Simulation summary

YScAu2Ga2 [C2/m] / OFR2 / calculated band-gap energy: 0.0 eV
ordered Mg0.5Zn0.5SnO3 [R3] / r²SCAN+rVV10 / calculated band-gap energy: 2.7 eV
ordered Cd0.25Zn0.75Te0.5Se0.5 [Pmm2] / hybrid DFT (HSE06) / calculated band-gap energy: 1.6 eV
ordered Ba0.5Sr0.25Ca0.25S [Cmmm] / evGW0@r²SCAN / calculated band-gap energy: 4.0 eV